Calculated properties

DFT-r2SCAN predicts that beta-AuSe [C2/m] has an unscreened Drude ħω_p of 1.69 eV, a smallest principal Drude plasma energy ħω_p of 0.74 eV, a lowest plasmon energy of 11.10 eV, a solar absorptance at zero transmittance of 65 %, a visible light transmittance of a 10 nm film of 42 % and an energy width ΔE of the hyperbolic window of 0.01 eV. DFT-r2SCAN predicts that cubic ZrNiCu₄ [F4̄3m] has an unscreened Drude ħω_p of 2.81 eV, a lowest plasmon energy of 9.37 eV, a localized surface plasmon resonance quality factor −ε_1/ε_2 at 633 nm of 0.27, a solar absorptance at zero transmittance of 39 %, a visible light transmittance of a 10 nm film of 22 % and a mean interband ε″ (800–2500 nm) of 44. DFT-r2SCAN predicts that rhombohedral CaLa₃Pt₈ [R3m] has an unscreened Drude ħω_p of 3.29 eV, a lowest plasmon energy of 12.06 eV, a localized surface plasmon resonance quality factor −ε_1/ε_2 at 633 nm of 0.19, a solar absorptance at zero transmittance of 41 %, a visible light transmittance of a 10 nm film of 24 % and an energy width ΔE of the hyperbolic window of 0.00 eV. DFT-r2SCAN predicts that orthorhombic TiCuZnGa [Pmmm] has an unscreened Drude ħω_p of 3.53 eV, a smallest principal Drude plasma energy ħω_p of 3.36 eV, a lowest plasmon energy of 14.78 eV, a solar absorptance at zero transmittance of 46 %, a visible light transmittance of a 10 nm film of 36 % and an energy width ΔE of the hyperbolic window of 0.00 eV. DFT-r2SCAN gives tetragonal CaPd₅Sn [P4/mmm] an unscreened Drude ħω_p of 4.59 eV, a smallest principal Drude plasma energy ħω_p of 4.46 eV, an interband absorption onset energy of 0.33 eV, a localized surface plasmon resonance quality factor −ε_1/ε_2 at 633 nm of 0.06, a solar absorptance at zero transmittance of 44 % and a visible light transmittance of a 10 nm film of 25 %. DFT-r2SCAN predicts that monoclinic Y₂Ni₅B₄ [C2/m] has an unscreened Drude ħω_p of 3.09 eV, a smallest principal Drude plasma energy ħω_p of 2.58 eV, a lowest plasmon energy of 17.44 eV, a localized surface plasmon resonance quality factor −ε_1/ε_2 at 633 nm of 0.21, a solar absorptance at zero transmittance of 45 % and a visible light transmittance of a 10 nm film of 33 %. DFT-r2SCAN gives Nb2W3B2 [C2/m] an unscreened Drude ħω_p of 3.77 eV, a smallest principal Drude plasma energy ħω_p of 3.56 eV, a lowest plasmon energy of 23.71 eV, a solar absorptance at zero transmittance of 41 %, a visible light transmittance of a 10 nm film of 19 % and an energy width ΔE of the hyperbolic window of 0.00 eV. r²SCAN+U gives Sr2CoFeO6 [I4/mmm] an unscreened Drude ħω_p of 2.22 eV, a smallest principal Drude plasma energy ħω_p of 2.04 eV, a lowest plasmon energy of 4.04 eV, an optical transparency window width ΔE above the plasmon of 0.00 eV, a solar absorptance at zero transmittance of 60 % and a visible light transmittance of a 10 nm film of 44 %.